- Sr₂Mo₂O₅ (space group No. 139): r2SCAN volume 13.7 Å³ per atom
- GaGe₃N₅ (space group No. 194): r2SCAN density 5.19 g/cm³, energy above competing phases 192 meV/atom, cohesive energy 4.35 eV/atom
- Fe₂WO₆ (space group No. 36): r2SCAN+U density 5.00 g/cm³, energy above competing phases 95 meV/atom
- Cr2IrSe5 (space group P21/m): r2SCAN+rVV10 volume 19.9 Å³ per atom
- Cu₂O (space group No. 224): r2SCAN+U computed band gap 0.79 eV [measured: band gap 2.2 eV (cuprite)]
- FeRhAl₂ (space group No. 123): r2SCAN volume 12.9 Å³ per atom
- Ti₂Ta₄Cr₁₁Si (space group No. 164): r2SCAN volume 13.5 Å³ per atom
- Sr₃MoTe₅ (space group No. 28): r2SCAN volume 34.6 Å³ per atom